Calculated properties

bare W(110), reaction ZrCl4 → ZrCl3* + Cl* at a full inhibitor layer of aniline (bound by aniline → C6H6N* + ½ H2; 2.0 per nm²), less one molecule per cell,, 1.48 nm² cell by r2SCAN+rVV10 -> Zr–Cl distance of the forming or breaking bond in the activated complex 3.27 angstrom, Zr–W distance of the forming or breaking bond in the activated complex 3.12 angstrom, Cl–W distance of the forming or breaking bond in the activated complex 2.49 angstrom